When TiSi2O6 (C222) (+2.4% biaxial strain parallel to (100)) is calculated with DFT (LDA), the largest O–ligand distance in the first coordination shell is 1.804 angstrom and the (100) out-of-plane strain is -2.523 %. When InGaO3 (Cm) (+1.6% uniaxial strain along [001]) is calculated with DFT-PBEsol, the largest O–ligand distance in the first coordination shell is 2.179 angstrom and the average strain perpendicular to the loading direction is -0.699 %. When Si2N2O (Cmc21) (+1.5% biaxial strain parallel to (010)) is calculated with DFT-PBE, the largest O–ligand distance in the first coordination shell is 1.648 angstrom and the (010) out-of-plane strain is -0.743 %. When Ru3MnO8 (C2/m) (+1.5% biaxial strain parallel to (001)) is calculated with DFT-PBE, the largest O–ligand distance in the first coordination shell is 2.012 angstrom and the (001) out-of-plane strain is -2.097 %.